compound	case	method	work function φ [eV]
B1 LaSe (110)	12.8 Å thick film	PBE	2.12